First-principles data

Calculations on HfMoN2 in P-6m2, #187 (+2.4% biaxial strain in the (11-20) plane) with PBEsol yield a calculated E_gap of 0.00 eV.
With PBEsol, we obtain for Sn3S2Se in Immm, #71 (on the lattice of Pb3S2Se) a lowest optical phonon frequency at Γ (imaginary shown as negative) of -86.88 cm⁻¹.
With HSE06@PBE, we obtain for a 2D form of Mo3SSe3Te2 (+0.5% biaxial strain in its plane) a calculated E_gap of 1.90 eV.
Calculations on GeSiO4 in Cmmm, #65 (at 6 GPa) with SevenNet-l3i5 (machine-learned potential) yield a mean atomic volume of 8.6 A^3/atom.